Simulation summary

## AlF3 bulk phase [R-3c], etch reaction AlF3(s) + 3 HCl(g) → AlCl3(g) + 3 HF(g)
HSE06-D3(BJ)//r2SCAN+rVV10 results
remark: only r2SCAN+rVV10 has a lab check's verdict
ΔE_rxn per atom removed (overall reaction): 3.60 eV

## β-ZrF4(100), reaction Zr* + 4 F* + 2 CH4(g) → Zr vacancy + ZrF2(CH3)2(g) + 2 HF(g) at a top Zr atom (originally bonded to 6 F), 1.54 nm² cell
r2SCAN+rVV10 results
remark: this method missed its lab check on which materials etch
ΔE_rxn per atom removed (overall reaction): 8.32 eV